r2SCAN on r2SCAN+rVV10 geometries gives a C atom (in C2H5Zn; bonded to 3 H and C) of the adsorbed product of the step O-H* + ZnEt2 → O-ZnEt* + C2H6 on GaAs(110) with coadsorbed OH and H, one on each first-layer Ga and As atom, respectively (θ = 0.74 nm⁻²) (remark: the surface is metastable, as it has a lower form; the product may have lower forms) a Bader charge of C (ground state) of 0.06 e, a Bader charge of C (with the core hole, counting its charge) of -1.05 e and an adsorbate's gain of Bader electrons with the core hole (which overstates the charge transfer) of 0.13. PBEsol on HSE06 geometries gives the Cl–H complex (Cl_O–H_i) in monoclinic zirconium(IV) oxide (P2_1/c, no. 14) (charge +1, spin 1/2, on the O site with 3 Zr at a mean 2.09 Å, about C1 symmetry, nucleus: Zr with 7 O at 2.05 to 2.29 Å, 3.17 Å from the atom with the most spin) (remark: not checked against measurements; this charge is never the stable one) a quadrupole coupling eQVzz/h of ⁹¹Zr of -10.3 MHz. HSE06 on r2SCAN geometries gives an H atom (neighbours Zn at 1.65 Å (which has 3 O), Ga at 1.73 Å (3 O); nearest O at 2.48 and 2.84 Å) at an O vacancy holding one H (charge 0; as H on metal; the missing O was bonded to 2 Ga and 1 Zn; nearest metals Ga at 1.7 Å, Ga at 1.8 Å, Zn at 2.0 Å, Zn at 3.8 Å and In at 3.8 Å) in amorphous-phase InGaZnO4 (remark: not checked against measurements; a learned potential made the glass; it may ionize in a larger cell; this form is never the stable one in HSE06) an isotropic ¹H hyperfine coupling of 230 MHz, a principal ¹H hyperfine value (smallest in size) of 226 MHz, a principal ¹H hyperfine value (middle in size) of 228 MHz and a principal ¹H hyperfine value (largest in size) of 235 MHz. r2SCAN ΔSCF on r2SCAN+rVV10 geometries gives a C atom (in C8H18N2Ni; bonded to 2 N and C) of the adsorbed product of the step Si-H* + Ni(iPr-amd)2 → Si-Ni(iPr-amd)* + HiPr-amd (iPr-amd = N,N'-diisopropylacetamidinato) on 2×1-reconstructed Si(100) slab with both atoms of every dimer singly H-terminated (θ = 0.85 nm⁻²) (remark: not checked against measurements; the product may have lower forms; less sure, as electrons probably drifted into a level that the hole pulls down) a core-level C 1s binding-energy shift (relative to C bonded to 4 H in gaseous CH4) of 0.33 eV and a final-state (screening) part of the C 1s shift (relative to C bonded to 4 H in gaseous CH4) of -3.14 eV. r2SCAN molecular dynamics gives one impact of a neutral 25 eV Ar atom on α-cristobalite SiO2(101) with 4.9 F per nm² (incident along the normal, on a line that passes 0.67 Å from F 0.9 Å above the top and 1.21 Å from Si 0.6 Å below the top, slab at 0 K) (remark: one trajectory, not a mean) a greatest depth of the Ar (below the host's highest atom, negative above it) of -0.54 Å, a closest approach of the projectile to any F atom of 1.59 Å, a closest approach of the projectile to any O atom of 2.12 Å, a closest approach of the projectile to any Si atom of 2.26 Å, a greatest recoil energy of any of the slab's Si atoms of 7.38 eV and a greatest recoil energy of any of the slab's O atoms of 4.91 eV. hybrid DFT (HSE06) gives a substitutional N impurity at the Se site in cristobalite-like germanium(IV) selenide (I-42d, no. 122) (remark: a further charge may be stable; a lower state may be missing; a charge may not be stable; not checked against measurements) a highest stable charge of 1 e. rev-vdW-DF2//r2SCAN+rVV10 gives the reaction Sc* + 3 F* + CO(g) → Sc vacancy + ScF3(CO)(g) at a top Sc atom (originally bonded to 6 F) on ScF3(100) surface at a six-coordinate site (cell area 1.62 nm²) (remark: not checked against measurements; includes a rearrangement of the surface; the vacancy's form may be peculiar to r2SCAN+rVV10) an overall reaction energy per atom removed of 3.76 eV. HSE06 at r2SCAN's lattice gives the F–H complex (F_O–H_i) in zircon (ZrSiO4) (charge 0, C1 symmetry, local vibrational mode: the highest of 4, mainly a stretch of Si-H) a harmonic wavenumber of 2378 cm-1. LAK with a full core hole on r2SCAN geometries gives an O atom (neighbours Ga at 1.96 Å (which has 4 O), Ga at 2.00 Å (4 O), In at 2.15 Å (5 O), In at 2.23 Å (6 O); 2.98 Å from the defect) at an O vacancy (charge +2; the missing O was bonded to 1 In and 2 Ga; nearest metals In at 2.2 Å, Ga at 2.4 Å, Ga at 2.8 Å, In at 2.9 Å and In at 3.4 Å) in amorphous In-Ga oxide (In:Ga = 1:1) (remark: such values missed their lab check; a learned potential made the glass; includes a lasting rearrangement of the glass) a shift of the onset of the O K-edge absorption (relative to the same atom without the defect) of 0.39 eV and a shift of the centroid of the O K-edge absorption (relative to the same atom without the defect) of 0.13 eV. hybrid DFT (HSE06) gives a Si dangling bond (backed by three Si, a centre of the Pb family) with added CH3 near the interface of interface model 3 of SiO2 on Si(001) (distance from interface 1 into the Si: 0.9 Å) (remark: one site in one model; shallow levels aren't counted; a lower structure may be missing; its depth differs with its charge) a stable charge across the gap of Si of 0.00 e. DD-PBE0 on HSE06 geometries predicts that a substitutional Co impurity at the Al site in AlN (aluminium nitride) (q = +1, S = 5/2, approximately C_3v symmetry) has a net spin on all the Al atoms of 0.14 electrons, a net spin on all the Co atoms of 3.16 electrons and a net spin on all the N atoms of 1.70 electrons. r2SCAN ΔSCF on r2SCAN+rVV10 geometries gives a C atom (bonded to H, 2 C and Mg; one of 5 alike) of adsorbed MgCp2 (with a ligand detached from its metal) on bare (010) surface of NiSi (space group Pnma, b < a and b < c) (θ = 0.89 nm⁻²) (remark: not checked against measurements; the thin slab distorts; the surface is metastable, as it has a lower form; partly dissociated, with a bond stretched by over 18%; at best metastable, as a reacted form is lower) an initial-state part of the C 1s shift (relative to C bonded to H, 2 C and Mg in gaseous MgCp2, after adding the adsorbate-free surface's work function) of 0.70 eV.